{"formula": "cesium auride", "sg": "Pm3̄m", "case": "on the lattice of RbAu", "xc": "DFT (PBEsol)", "me* [m_e]": 0.18}
{"formula": "tungsten molybdenum sulfide (WMoS₄)", "sg": "P6̄m2", "case": "+1% uniaxial strain along [11-20]", "xc": "PBE+D3(BJ)", "softest optical mode frequency at q = 0 (negative if unstable) [1/cm]": 33.05}